First-principles data

- E-phase Al$_{18}$Cr$_{2}$Mg$_{3}$: r2SCAN mean Bader charge (Mg) 1.51 e, mean Bader charge (Cr) -1.47 e, mean Bader charge (Al) -0.09 e
- Br$_{2}$Cl$_{4}$K$_{2}$U (C2/m): r2SCAN+U mean Bader charge (K) 0.89 e, mean Bader charge (U) 2.37 e, mean Bader charge (Br) -0.69 e, mean Bader charge (Cl) -0.69 e
- Ag$_{2}$SeTe (P1): r2SCAN+rVV10 mean Bader charge (Ag) 0.26 e, mean Bader charge (Te) -0.05 e, mean Bader charge (Se) -0.47 e
- AsS$_{2}$Sr$_{4}$ (Cmcm): r2SCAN+rVV10 mean Bader charge (Sr) 1.38 e, mean Bader charge (As) -2.07 e, mean Bader charge (S) -1.57 e
- NiPt3Ge4 (Pm): r2SCAN mean Bader charge (Ni) -0.01 e, mean Bader charge (Pt) -0.68 e, mean Bader charge (Ge) 0.51 e
- NdO$_{4}$Pd$_{2}$ (I4$_{1}$/a): r2SCAN mean Bader charge (Nd) 2.25 e, mean Bader charge (Pd) 1.02 e, mean Bader charge (O) -1.07 e
- C$_{13}$H$_{8}$BBr$_{9}$N$_{6}$Pd (P$\bar{1}$): r2SCAN+rVV10 mean Bader charge (Pd) 0.58 e, mean Bader charge (B) 2.18 e, mean Bader charge (C) 0.20 e, mean Bader charge (N) -0.88 e, mean Bader charge (H) -0.03 e, mean Bader charge (Br) 0.01 e
- KAgMnBr4 (P21/m): r2SCAN+U+rVV10 mean Bader charge (K) 0.87 e, mean Bader charge (Ag) 0.51 e, mean Bader charge (Mn) 1.29 e, mean Bader charge (Br) -0.67 e
- Cu$_{2}$InLa (Pmma): r2SCAN mean Bader charge (La) 1.35 e, mean Bader charge (Cu) -0.39 e, mean Bader charge (In) -0.58 e
- Ag$_{4}$Pd$_{7}$Pt (P$\bar{1}$): r2SCAN mean Bader charge (Pd) -0.05 e, mean Bader charge (Pt) -0.26 e, mean Bader charge (Ag) 0.14 e
- BiInNa$_{2}$S$_{4}$ (P2/m): r2SCAN mean Bader charge (Na) 0.86 e, mean Bader charge (Bi) 1.39 e, mean Bader charge (In) 1.45 e, mean Bader charge (S) -1.14 e
- Ba3Zn4Si4 (Immm): r2SCAN mean Bader charge (Ba) 1.22 e, mean Bader charge (Zn) -0.05 e, mean Bader charge (Si) -0.87 e
- AsInSe (Pnma): r2SCAN+rVV10 mean Bader charge (In) 0.98 e, mean Bader charge (As) -0.18 e, mean Bader charge (Se) -0.80 e
- LaGa2Bi (P4/mmm): r2SCAN+rVV10 mean Bader charge (La) 1.33 e, mean Bader charge (Ga) -0.36 e, mean Bader charge (Bi) -0.62 e
- Ca$_{3}$Pt$_{4}$Sn$_{4}$ (I$\bar{4}$3m): r2SCAN mean Bader charge (Ca) 1.44 e, mean Bader charge (Pt) -1.36 e, mean Bader charge (Sn) 0.28 e
- BaAg2SiSe2S2 (C2): r2SCAN+rVV10 mean Bader charge (Ag) 0.36 e, mean Bader charge (Ba) 1.51 e, mean Bader charge (Si) 2.49 e, mean Bader charge (Se) -1.10 e, mean Bader charge (S) -1.25 e
- CuS$_{3}$Ta (Pnma): r2SCAN mean Bader charge (Cu) 0.52 e, mean Bader charge (Ta) 2.10 e, mean Bader charge (S) -0.87 e
- Ga$_{2}$MgSc$_{3}$ (P$\bar{3}$m1): r2SCAN mean Bader charge (Sc) 1.28 e, mean Bader charge (Mg) 0.99 e, mean Bader charge (Ga) -2.41 e
- Ba$_{2}$SSi (Cmcm): r2SCAN+rVV10 mean Bader charge (Ba) 1.29 e, mean Bader charge (Si) -1.11 e, mean Bader charge (S) -1.48 e
- Al$_{4}$Mo (Cm): r2SCAN mean Bader charge (Mo) -3.17 e, mean Bader charge (Al) 0.79 e
- Ba$_{2}$Cu$_{4}$Ge$_{3}$Sn (P$\bar{4}$m2): r2SCAN mean Bader charge (Ba) 1.23 e, mean Bader charge (Cu) -0.22 e, mean Bader charge (Sn) -0.05 e, mean Bader charge (Ge) -0.51 e
- C$_{3}$Sc$_{4}$W$_{2}$Zn$_{3}$ (C2/c): r2SCAN mean Bader charge (Sc) 1.61 e, mean Bader charge (W) 0.84 e, mean Bader charge (Zn) -0.81 e, mean Bader charge (C) -1.89 e
- Br$_{2}$Ga$_{2}$S (P2$_{1}$/m): r2SCAN+rVV10 mean Bader charge (Ga) 0.93 e, mean Bader charge (S) -0.83 e, mean Bader charge (Br) -0.52 e
- CsIO$_{3}$ (R3m): r2SCAN mean Bader charge (Cs) 0.89 e, mean Bader charge (I) 2.63 e, mean Bader charge (O) -1.17 e